Simulation summary

gas-phase reaction SiCl3OC(CH3)(CHC(CH3)(O)) → SiCl3OC(CH3)(CHCO) + CH3 / r2SCAN-D4//PBE0-D3(BJ) (remark: not checked against measurements) / reaction enthalpy Δ_rH at T = 298 K 348.1 kJ/mol
otherwise clean (001) surface of GaAs in the β2(2×4) structure, reaction PH3(g) + CH3* → PH2* + CH4(g) (exchange with a surface group; the molecule's H atom bonds to the surface group's C atom, and the rest of the molecule stays on the surface) at a surface Ga atom at the trench's edge, a neighbouring As bears H, 2.55 nm² cell / transition-state theory on r2SCAN+rVV10 (remark: not checked against measurements) / lg(r/s⁻¹) per free surface site, gas → TS, 1 Torr, 400 °C -3.6 / lg(r/s⁻¹) per free surface site, gas → TS, 1 Torr, 550 °C -2.5 / lg(r/s⁻¹) per free surface site, gas → TS, 1 Torr, 700 °C -1.7 / log10[k(400 °C)/s⁻¹], starting from the adsorbed state 1.1 / log10[k(550 °C)/s⁻¹], starting from the adsorbed state 3.1 / log10[k(700 °C)/s⁻¹], starting from the adsorbed state 4.5
vacuum-separated Hf0.5Zr0.5O2 (101) slab containing 8 cation planes and constructed from the non-centrosymmetric orthorhombic structure (space group Pca2_1), polar axis c, Hf and Zr in alternate planes, bare / PBEsol on r2SCAN+rVV10 geometries (remark: not checked against measurements; includes the effect of the field from its faces' net charge) / slab energy in excess of the bulk crystal divided by the total area of both surfaces 1.832 J m⁻² / excess energy over the monoclinic bulk crystal (space group P21/c) 581.2 meV per cation
S at the (11-24)[1-100] symmetric tilt grain boundary of hcp Ru, substituting for Ru 1.2 Å from the boundary plane, one solute atom per 0.65 nm² / r2SCAN (remark: this method missed its lab check) / dopant or impurity segregation energy, bulk Ru substitutional site as zero (negative if trapped) -2.32 eV
[Fe(C2HO4)(H2O)5]2+ (solvent: water), octahedral, sextet, ligand bound by 1 carboxyl O, protonated at carboxyl O; ligand, in any protonation state: oxalate / B3LYP-D4/C-PCM with 12 explicit outer waters / mean length of the Fe–O bonds to the ligand's carboxyl donors 1.981 Å / average Fe–OH₂ bond length 2.043 Å / H-bond count with outer waters (solute as donor) 10 / number of hydrogen bonds accepted from outer-sphere water molecules 1
diffusion of Pd along the fcc Au Σ5 (310)[001] symmetric tilt GB / r2SCAN (remark: this method missed its lab check; may depend on the cell's width) / activation energy difference relative to bulk diffusion, along the easiest direction -0.44 eV / minimum Q_gb plus segregation energy, relative to lattice diffusion -0.39 eV
gaseous AlH2(hmds)⁻, doublet, anion of: (bis(trimethylsilyl)amido)dihydridoaluminium / ωB97X-D3(BJ) / energy of zero-point vibrations 6.601 eV
amorphous Al2O3 with 7.2 OH per nm², MoO2Cl2 adsorbed on a full inhibitor layer of hexamethyldisilazane (bound by SiMe3(NHSiMe3) + H* → SiC3H9* + SiC3H11N; 2.7 per nm²), less one molecule per cell,, 1.11 nm² cell / r2SCAN+rVV10 (remark: not checked against measurements; one patch of a glass that a learned potential made; the slab has a lower form) / molecular E_ads, negative for exothermic adsorption -1.25 eV
reaction HCOF(g) + e⁻ → FCO⁺(g) + H⁻(g) + e⁻ / ωB97M-V//ωB97X-D3(BJ) (remark: not checked against measurements) / thermochemical threshold at 0 K 12.85 eV
an O vacancy near the interface of amorphous HfO2 on amorphous SiO2, 3.1 Å into the amorphous SiO2 from interface 1, at a site bonded to 2 Si / HSE06 (remark: one site in one model; this method missed its lab check; includes rebonding) / E − E_V of amorphous HfO2 for the vertical -1 → 0 transition 3.22 eV / E_rel (q: -1 → 0, after the vertical transition) 1.77 eV / mass-weighted displacement ΔQ between charge states 0 and -1 8.3 amu^½ Å
GaN, layered hexagonal, buckling suppressed by constraint, La dopant on 33.3% of cation sites, clamped to the wurtzite phase's (0001) plane at +1% biaxial strain, one quasi-random Ga32La16N48 cell / r2SCAN (remark: not checked against measurements) / ΔE vs. wurtzite film 281.0 meV per formula unit
amorphous SiO2 with a methylated surface, used as a model of SiOCH, having 2.8 Si-CH3 and 1.4 OH per square nanometer, reaction O-H* + Ru(C6H6)(chd) → O-Ru(C6H6)(chd·H)* (Ru(C6H6)(chd) = (benzene)(1,3-cyclohexadiene)ruthenium) at a full inhibitor layer of bis(dimethylamino)dimethylsilane (bound by SiMe2(NMe2)2 + H* → SiC4H12N* + C2H7N; 0.7 per nm²), 1.45 nm² cell / ωB97M-V//r2SCAN+rVV10 (remark: not checked against measurements; one patch of a glass that a learned potential made; the slab may have a lower form) / reaction energy to the adsorbed products, relative to the separated reactants -0.30 eV
one Mg interstitial in hydrogenated amorphous silicon carbide, a-SiC:H, at 42% H, mean over cells' lowest sites / HSE06 on r2SCAN geometries (remark: not checked against measurements; the glass is a bond-switching model) / (2+/0) charge transition level above the VBM 0.99 eV
M-phase (P21/c) HfO2 (011) film with 8 layers of metal ions and vacuum on both sides, with 1 × (O replaced by 2 Cl) on each face per 37 Å² cell / one-shot HSE06 on r2SCAN+rVV10 orbitals and geometries (remark: not checked against measurements; the k-mesh can miss a band edge) / energy from the valence band maximum to the vacuum level (average of both surfaces) 9.26 eV / electron affinity averaged over both surfaces 3.62 eV / calculated energy gap (counting any surface states) 5.64 eV
gaseous PHCl, name: chlorohydridophosphorus / ωB97X-D3(BJ) / Hirshfeld charge on P 0.10 e / Hirshfeld charge on H -0.01 e / Hirshfeld charge on Cl -0.09 e / Hirshfeld spin population ρ_spin(P) 0.83 / Hirshfeld spin population ρ_spin(H) 0.03 / Hirshfeld spin population ρ_spin(Cl) 0.14
gas-phase reaction Ga(acac)3 + H2O → Ga(OH)(acac)2 + Hacac, acac: acetylacetonato / transition-state theory on ωB97M(2)//PBE0-D3(BJ) (remark: not checked against measurements; a lower saddle may have been missed; the barrier from the reactants' complex may be much higher) / log10 of the rate per molecule in s⁻¹ at a co-reactant partial pressure of 100 Pa and 200 °C -7.1 / log10 of the rate per molecule in s⁻¹ at a co-reactant partial pressure of 100 Pa and 300 °C -5.5 / log10 of the rate per molecule in s⁻¹ at a co-reactant partial pressure of 100 Pa and 400 °C -4.3
reaction vtms* → Si(CH3)2(CHCH2)* + CH3* on Cu(111), vtms: vinyltrimethylsilane, SiC5H12 / optB88-vdW//rev-vdW-DF2 (remark: the same calculation in rev-vdW-DF2 missed its lab check) / intrinsic activation energy of the surface step, from the adsorbed reactant 1.54 eV / transition-state energy referenced to the vapour-phase reactant 0.88 eV
wurtzite Al0.67Sc0.33N with Ca on 4.17% of the cation sites and Ti on 4.17% of the cation sites, stress-free, one quasi-random Al28Sc16Ti2Ca2N48 cell, single domain / HSE06 (remark: not checked against measurements) / piezoelectric stress constant e33 2.57 C/m² / piezoelectric stress constant e31 -0.66 C/m² / piezoelectric stress constant e15 -0.24 C/m² / effective e31 of a clamped film -2.43 C/m²
the gas-phase ion-pair formation e⁻ + SiBr → Si⁺ + Br⁻ + e⁻ / r2SCAN-D4//ωB97X-D3(BJ) (remark: not checked against measurements) / thermochemical threshold at 0 K 8.81 eV
gaseous CuO, name: copper monoxide / ωB97M-V//ωB97X-D3(BJ) (remark: not checked against measurements; unsure, as CCSD(T) disagrees; lacks the spin-orbit correction) / EA (vertical) 1.27 eV
CH2CNH* on Hf/N-terminated HfN(100) / r2SCAN+rVV10//rev-vdW-DF2 (remark: the same calculation in rev-vdW-DF2 missed its lab check) / adsorption energy (negative values indicate binding) -3.03 eV / formation energy taking CH4(g), NH3(g) and H2(g) as reference states 1.75 eV
process AsH(CF3)(g) + e⁻ → As(CF3)⁺(g, rearranged) + H(g) + 2e⁻ / B2GP-PLYP-D3(BJ)//ωB97X-D3(BJ) (remark: not checked against measurements) / thermochemical threshold at 0 K 11.47 eV
loss of NH2 from GaCl(NH2)2 to give GaCl(NH2) in the gas phase / r2SCAN-D4//ωB97X-D3(BJ) (remark: not checked against measurements) / bond dissociation energy (BDE) at 0 K 3.53 eV
beta-Si3N4, phosphorus–boron complex (PSi–BSi), charge -1, spin 1/2, about C1 symmetry, nucleus: Si with 4 N at 1.73 to 1.74 Å, 4.89 Å from the atom with the most spin / PBEsol on HSE06 geometries (remark: this charge is never the stable one; the isotropic part lacks core polarization) / Si-29 contact hyperfine constant -39.6 MHz / anisotropic ²⁹Si hyperfine constant b (A∥ = a + 2b) -1.86 MHz